In3S6Sc [No. 148], biaxial ε∥ = -1%, (10-10) plane; r²SCAN; out-of-plane strain ε⊥ for the (10-10) orientation 0.994 %
S2Sn [No. 166], biaxial ε∥ = +0.5%, (10-10) plane; r2SCAN+D3(BJ); out-of-plane strain ε⊥ for the (10-10) orientation -0.169 %
Cu6Sn [No. 166], biaxial ε∥ = +0.75%, (10-10) plane; r²SCAN; out-of-plane strain ε⊥ for the (10-10) orientation -0.980 %
Fe5CoNi [R3m], +1.5% biaxial strain in the (10-10) plane; GGA-PBEsol (remark: doubtful); out-of-plane strain ε⊥ for the (10-10) orientation -0.569 %
Fe8Hf3Ti [No. 160], biaxial ε∥ = +0.75%, (10-10) plane; GGA-PBEsol (remark: doubtful); out-of-plane strain ε⊥ for the (10-10) orientation -0.602 %
HgS2Se3Zn4 [No. 160], biaxial ε∥ = -0.8%, (10-10) plane; HSE; out-of-plane strain ε⊥ for the (10-10) orientation 0.714 %
Mo5Ta2 [No. 166], biaxial ε∥ = -1%, (10-10) plane; r²SCAN; out-of-plane strain ε⊥ for the (10-10) orientation 0.998 %
As3B5PSb [No. 160], biaxial ε∥ = +2%, (10-10) plane; HSE; out-of-plane strain ε⊥ for the (10-10) orientation -0.569 %
Cd3Mg2Se3Te2 [No. 160], biaxial ε∥ = -1.5%, (10-10) plane; r²SCAN; out-of-plane strain ε⊥ for the (10-10) orientation 1.559 %
In3Ga4Sb3As4 [R3m], -1% biaxial strain in the (10-10) plane; r²SCAN; out-of-plane strain ε⊥ for the (10-10) orientation 0.690 %
palmierite-type O8Sr3V2, biaxial ε∥ = +1%, (10-10) plane; HSE; out-of-plane strain ε⊥ for the (10-10) orientation -0.953 %